At the ωB97M-V/SMD//B3LYP-D4 level, the aqueous-phase reaction GeH(SiH3)2-GeH3 + OH⁻ (Ge–Ge cleavage, SiGe cluster model) (direct reaction in 1 M etchant without forming an adduct, 3 extra explicit solvent waters) (remark: this method missed its lab check; the change with temperature is unreliable; ωB97M-V's barriers for Ge and SiGe are far above those from measured etch rates) shows a Gibbs energy of activation at 80 °C taken as the largest increase from the reactants or any preceding minimum of 126.9 kJ/mol and a per-bond log10 TST rate (rate in s⁻¹) for 1 M etchant at T = 80 °C of -5.9.

At the DFT (r2SCAN) level, Al substituting for Zn, with H added, near the a-HfO2/a-InGaZn4O7 interface (at a depth of 2.3 Å in amorphous InGaZn4O7 from interface 1) (remark: one site in one model; not checked against measurements) shows a hydrogen binding energy with respect to interstitial H 5.8 Å into amorphous InGaZn4O7 (positive = bound), Fermi level at the valence-band maximum of amorphous InGaZn4O7 of 0.18 eV, a binding energy relative to interstitial H 5.8 Å into amorphous InGaZn4O7, bound positive, midgap Fermi level of amorphous InGaZn4O7 of 0.18 eV and a binding energy of H relative to interstitial H at 5.8 Å into the amorphous InGaZn4O7, positive for bound, E_F at the a-InGaZn4O7 CBM of 0.18 eV.

At the HSE06 on r2SCAN geometries level, an In atom (neighbours O at 2.06, 2.07, 2.11 and 2.20 Å; nearest metal Zn at 3.11 Å; 2.26 Å from the defect) at an O vacancy (charge +1; the missing O was bonded to 2 In and 1 Ga; nearest metals In at 1.6 Å, In at 2.3 Å, Ga at 2.8 Å, Zn at 3.3 Å and Ga at 3.4 Å) in amorphous phase of In-Ga-Zn-O with 1:3:2 cation stoichiometry (remark: not checked against measurements; a learned potential made the glass; this method's Ga and In couplings were 30 to 70% too small in two measured radicals; the isotropic part lacks core polarization; this form is never the stable one in HSE06) shows an isotropic ¹¹⁵In HFCC of 424 MHz, a principal ¹¹⁵In hyperfine coupling constant of least magnitude of 390 MHz, a ¹¹⁵In hyperfine coupling tensor principal component (intermediate in magnitude) of 393 MHz and a ¹¹⁵In A-tensor principal value (largest by absolute value) of 489 MHz.

According to rev-vdW-DF2, CH3CH(CH)NC(CH3)NCH(CH)CH3 adsorbed on Co(0001) (remark: this method missed its lab check) has a reaction energy to form it from the gases CH4, NH3 and H2 of 7.04 eV.

At the LDA on r2SCAN+rVV10 geometries level, a freestanding HfO2 membrane with (201) faces and 5 cation layers, derived from the antipolar orthorhombic Pbca polymorph (clean slab, indexed to a 10.0 × 5.2 × 5.0 Å bulk cell) (remark: not checked against measurements; it may have no barrier to the lower form; only metastable) shows a γ_surf (mean of both faces) of 1.85 J m⁻², a total energy relative to the bulk m-phase (P21/c) of 882.9 meV per cation and an abs. face-to-face vacuum-level offset of 0.28 eV.

At the RPBE + defect scattering theory level, a missing yttrium atom in Al3Y in No. 194 (remark: not checked against measurements) shows a direction-averaged residual resistivity per atomic percent in the dilute limit of 30.3 μΩ cm per at.%.

At the LAK on r2SCAN geometries level, a Ga atom (neighbours O at 1.83, 1.84, 1.88 and 1.94 Å; nearest metal Ga at 2.80 Å; 2.63 Å from the defect) at interstitial H (charge 0; as H on metal; nearest metals Ga at 2.1 Å, Ga at 2.1 Å, Ga at 2.6 Å, Ga at 3.0 Å and Ga at 3.1 Å) in non-crystalline In-Ga oxide of metal composition In:Ga = 1:5 (remark: a learned potential made the glass; this form is never the stable one in HSE06) shows a N_s↑ − N_s↓ in the atom's PAW sphere of -0.002 electrons, an atomic p spin population (PAW sphere) of -0.003 electrons and a d component of the site-projected spin magnetisation (PAW sphere) of -0.001 electrons.

According to DFT (r2SCAN), a Zn atom (bonded to 4 O; 3.47 Å from the defect) at an O vacancy holding one H (charge -1; as H on metal; the missing O was bonded to 1 In, 1 Ga and 1 Zn; nearest metals In at 1.5 Å, Ga at 1.7 Å, Zn at 1.9 Å, Zn at 3.4 Å and Zn at 3.4 Å) in low-density amorphous InGaZnO4 (5.24 g/cm³) (remark: not checked against measurements; a learned potential made the glass; metals trap two of the electrons, and in HSE06 such forms are almost never as stable as charge +1; without the cell's charged background, about 0.2 eV higher per unit of positive charge; with the core hole its sign may differ) has an initial-state Zn 1s core-level binding energy shift relative to the Zn average in the defect-free film of 0.05 eV and an initial-state Zn 1s core-level binding energy shift relative to the same atom in the defect-free structure of -0.12 eV.

According to ωB97M-V//ωB97X-D3(BJ), the gas-phase dissociation In(MeCp)Me2⁻ (rearranged) → InMe2 + MeCp⁻ (remark: not checked against measurements) has a dissociation energy (T = 0 K) of 1.42 eV.

At the DFT (r2SCAN) level, interfacial Co in the Rh(111)/Ti-TiN(111) coincidence interface (Ti-terminated TiN) (substituting on the most compressed Rh site, one solute atom per 1.00 nm², matched at 16:13 surface cells, rotated by 13.9°, TiN strained by -0.4% and -0.4%) (remark: not checked against measurements; an idealized interface, with no sites tried inside the TiN) shows an energy of the segregated solute minus that of the solute on a substitutional site in bulk Rh of -0.02 eV.

At the DFT (PBEsol) level, the Σ21 (4-21)[11-2] symmetric tilt grain boundary in fluorite NiSi2 (remark: not checked against measurements) shows a specific grain boundary energy of 0.990 J m⁻².

At the optB88-vdW//rev-vdW-DF2 level, Ir(111) with an adlayer of Al atoms (slab cell with a surface area of 1.03 nm²) (remark: not checked against measurements) shows an integral formation energy per adsorbate at 1.0 nm⁻², Al(s) reference of -1.30 eV, an integral formation energy per adsorbate at 3.9 nm⁻², Al(s) reference of -1.31 eV, an integral formation energy per adsorbate at 5.8 nm⁻², Al(s) reference of -1.34 eV, an integral formation energy per adsorbate at 7.8 nm⁻², Al(s) reference of -1.32 eV, an integral formation energy per adsorbate at 9.7 nm⁻², Al(s) reference of -1.30 eV and an integral formation energy per adsorbate at 11.6 nm⁻², Al(s) reference of -1.26 eV.

At the rev-vdW-DF2 on r2SCAN+rVV10 geometries level, the reaction Si-N + H2 → Si-H + H-N of one molecule with one Si-N bond in amorphous SiBCN with 8 at.% H (Si28B24N54C8H10 model) (one reaction site chosen for its low-lying saddle point, scissile bond 1.86 Å, target Si with a first shell of 3 N and 1 C, leaving N shared by 3 Si at 107° and 119° to the scissile bond) (remark: the same calculation in r2SCAN+rVV10 missed its lab check on reaction energies; the glass is a bond-switching model; this glass's gap and easiest reactions may be those of defects) shows an energy of reaction from the separated gas molecule and glass, negative when energetically favored of -0.47 eV.

At the r2SCAN + T-matrix and Boltzmann transport level, hafnium substituting for indium in zinc-blende indium arsenide in No. 216 (q = +1, n_def = 1 × 10²⁰ cm⁻³, no scattering by free carriers) (remark: this method missed its lab check on dopants that give free carriers; the defect's scattering is probably a little low; the host's gap nearly or wholly closes in this functional) shows a lattice thermal conductivity κ_L at room temperature for a boundary mean free path of 20 nm of 2.88 W/(m K), a lattice thermal conductivity κ_L at room temperature for a boundary mean free path of 100 nm of 5.87 W/(m K) and a lattice thermal conductivity κ_L at room temperature for a boundary mean free path of 1000 nm of 10.9 W/(m K).

At the DFT (r2SCAN) level, an O atom (bonded to 1 Ga and 3 Zn; 3.02 Å from the defect) at an O vacancy holding two H (charge +2; as one H on metal and a hydroxyl; the missing O was bonded to 1 In and 2 Zn; nearest metals Zn at 1.9 Å, In at 2.2 Å, Zn at 2.4 Å, In at 3.1 Å and Zn at 3.6 Å) in amorphous In-Ga-Zn oxide (In:Ga:Zn = 2:1:3) (remark: not checked against measurements; a learned potential made the glass; without the cell's charged background, about 0.2 eV higher per unit of positive charge; with the core hole its sign may differ) shows an initial-state O 1s core-level binding energy shift relative to the O average in the defect-free film of 0.32 eV and an initial-state O 1s core-level binding energy shift relative to the same atom in the defect-free structure of 0.43 eV.

According to rev-vdW-DF2//r2SCAN+rVV10, the reaction 1/2 H2(g) → H(surface) on H-covered diamond(100) at 19.8 H atoms/nm², starting from the clean (2×1) symmetric-dimer surface (1.01 nm² slab cell) (remark: r2SCAN+rVV10 missed its lab check on metals; a rebuilt layer, which a real surface needn't reach; r2SCAN+rVV10's magnetism here may be an artefact) has a mean energy change of the reaction on going from zero to this coverage of -1.46 eV and an interval-averaged reaction energy (coverage from 15.8/nm² to the current coverage) of 0.20 eV.

According to optB88-vdW//rev-vdW-DF2, CHCHCH* on Si-terminated CoSi2(111) (remark: the same calculation in rev-vdW-DF2 missed its lab check) has an E_f (vs. CH4(g), H2(g)) of 3.22 eV.

At the transition-state theory on HSE06-D3(BJ)//r2SCAN+rVV10 level, MoF6 adsorbed on amorphous TiO2 surface with an OH density of 4.1 nm⁻² (A = 1.46 nm², P = 10 Pa) (remark: not checked against measurements; one patch of a glass that a learned potential made) shows a lg θ_eq for molecular adsorption at 250 °C, with no reactions considered of -6.9.

At the r2SCAN+rVV10 level, Zr(NEtMe)4 adsorbed on fluorinated monoclinic ZrO2(-111), with 18.0 F per nm² (coverage 0.75 per nm², intact) (remark: the surface is metastable, as it has a lower form; a bond of the surface opens) shows an adsorbate charge state from Bader charge analysis (net charge, electron gain negative) of 0.39 e and a ΔE_vac on adsorption of -2.23 eV.

According to ωB97X-D3(BJ), gaseous Hf(NMe2)2(OMe) (name: bis(dimethylamido)(methoxo)hafnium) has a Hf–N distance (center to ligand) of 2.043 Å, a hafnium–oxygen distance of 1.935 Å, an angle between two Hf–N bonds of 123 deg, a N-Hf-O bond angle (min.) of 117 deg and a widest N–Hf–O angle of 121 deg.

At the hybrid DFT (HSE06) level, self-trapped holes (a peroxide at charge +2) in amorphous In-Ga oxide (In:Ga = 2:1) (on atoms within a few Å of an O site at the top of the valence band, originally bonded to In at 2.06 Å, In at 2.10 Å, In at 2.28 Å, Fermi level at the conduction band minimum, against the perfect film) (remark: a learned potential made the glass; not checked against measurements, and a related check on crystals missed; a single hole may be bound too weakly; one site in one model) shows an energy of formation for charge state +1 of 1.56 eV.

According to rev-vdW-DF2, solid Ga2(C6H9F3NO)2(Me)4 (C6H9F3NO has SMILES CC(C)(C)N=C([O-])C(F)(F)F) (molecular crystal, space group P21/c, 2 formula units per primitive cell, hypothetical packing copied from the Al analogue, an ordered model of a disordered crystal) has a nearest Ga–F distance between neighboring molecules of 3.90 Å.

At the DFT (PBEsol) level, polar orthorhombic (Pca21) ZrO2 with Ge on 6.25% of the cation sites (film orientation (111), biaxial strain 0%, one Zr30Ge2O64 SQS, switching path: uniform, via Pbcm, oxygen through the cation planes) (remark: the same calculation in r2SCAN+rVV10 missed its lab check; real films switch at far lower fields) shows an intrinsic coercive field from max. dE/dP along the path, forward switching of 16.4 MV/cm and an ideal coercive field from the steepest point of the switching energy profile, backward of 17.5 MV/cm.

According to DFT (r2SCAN), polar orthorhombic (Pca21) Hf0.5Zr0.5O2 with Al on 12.5% of the cation sites and F on 6.25% of the anion sites (stress-free, one quasi-random Hf14Zr14Al4O60F4 cell, uniform polarization reversal with oxygen crossing the cation planes, through Pbcm) (remark: the same calculation in r2SCAN+rVV10 missed its lab check; a more distorted form of the stress-free polar phase is lower; real films switch at far lower fields) has an intrinsic coercive field from max. dE/dP along the path, forward switching of 23.3 MV/cm and an ideal coercive field from the steepest point of the switching energy profile, backward of 16.6 MV/cm.

At the r2SCAN on r2SCAN+rVV10 geometries level, an Al atom (in C2H6Al; bonded to 2 C, and to Si of the surface) of the adsorbed product of the step Si-H* + AlMe3 → Si-AlMe2* + CH4 on Si(100)-(2×1), with one H on each dimer atom (coverage 0.85 per nm²) (remark: the product may have lower forms) shows a ground-state partial charge on Al from Bader analysis of 2.12 e, a net Bader charge of the core-ionized aluminum atom, core-hole charge included of 1.39 e and a change in adsorbate Bader electron population from the ground state to the core-hole state (overestimates electron transfer) of 1.19.

At the LAK ΔSCF on r2SCAN geometries level, an O atom (of a hydroxyl; neighbours In at 2.20 Å (which has 5 O), In at 2.32 Å (4 O), In at 2.33 Å (6 O); H at 1.021 Å; 1.02 Å from the defect) at interstitial H (charge -1; as a hydroxyl; nearest metals In at 2.5 Å, In at 2.7 Å, Ga at 2.8 Å, In at 2.8 Å and In at 2.9 Å) in amorphous phase of In-Ga-Zn-O with 2:2:1 cation stoichiometry (remark: a learned potential made the glass; metals trap two of the electrons, and in HSE06 such forms are almost never as stable as charge +1; without the cell's charged background, about 0.2 eV higher per unit of positive charge) shows an O 1s chemical shift in binding energy, referenced to the average of all O sites in the defect-free film of 0.86 eV.

At the r2SCAN+rVV10 level, the reaction H* + H* → H2(g) (recombinative desorption) at the two atoms of the upper terrace's last dimer (Ge-H and Ge-H) on rebonded SB step model of otherwise clean Si(001)-(2 × 1) (in-plane supercell area 4.73 nm²) (remark: the steps were kept buckled, though a level form with spins is lower in some methods) shows a ΔE_ZPE of activation of -0.13 eV.

According to r2SCAN+rVV10, polar orthorhombic (Pca21) HfO2 with uncompensated vacancies on 3.12% of the O sites ((001) film at 0% biaxial strain, Hf32O62 cell, uniform polarization reversal with the polar and spacer layers swapping roles) (remark: not checked against measurements) has a ferroelectric switching barrier of 84.0 meV per formula unit, a relative energy of the reversed state (initial state = 0, dopants not redistributed) of 14.7 meV per formula unit and a half the switched polarization along c of 54.6 μC cm⁻².

At the r2SCAN+rVV10 level, the reaction [C2H3O2]* + AlMe3 → Me* + [C2H3O2]AlMe2* (AlMe3 = trimethylaluminium) at a full inhibitor layer of acetic acid (bound by AcOH → C2H3O2* + ½ H2; 7.4 per nm²) on clean tungsten (110) surface (in-plane cell area 1.48 nm²) (remark: not checked against measurements; the top may be a constrained point on the way into the layer) shows a transition-state energy relative to the separated reactants of 1.31 eV.

At the rev-vdW-DF2 on r2SCAN+rVV10 geometries level, the reaction P=O + HF → P(F)-OH of one molecule with one P=O bond in amorphous phosphosilicate with a 1:8 phosphorus-to-silicon atom ratio (represented by Si32P4O74) (at one 1.45 Å bond chosen for a low-energy saddle point, where the P under attack has 4 O neighbours and the O of the double bond has 1 P) (remark: barely checked against measurements; the glass is a bond-switching model; other bonds change too; probably about 0.2 eV too low, to judge by coupled cluster on molecules; the highest of 2 saddles) shows a ΔE‡ (relative to the separated gas molecule and glass) of 0.01 eV and a reaction barrier measured from the molecule's most stable state beside the bond of 0.50 eV.

According to HISS, an O vacancy near the interface of amorphous HfO2 on monolayer WSe2 (2.0 Å into the amorphous HfO2 from interface 1, total charge +1, reaction: H in the O vacancy → the vacancy + H on a nearby anion) (remark: one path at one site in one model; not checked against measurements) has a barrier for the forward reaction of 2.90 eV, an activation energy of the reverse reaction of 0.59 eV and a ΔE = E_final − E_initial of 2.32 eV.

At the DFT (r2SCAN) level, nickel diffusing by the vacancy mechanism in TaSi2 (tantalum disilicide) in No. 180 (Ta sublattice, paired with V_Ta, rich limits at the elemental references or the onset of spontaneous vacancy formation, other compounds not considered) (remark: this method missed its lab check; an upper bound; diffusion in real samples may be far faster) shows an activation energy for diffusion including vacancy formation in the tantalum-rich limit of 8.53 eV and an activation energy for diffusion including vacancy formation in the silicon-rich limit of 7.15 eV.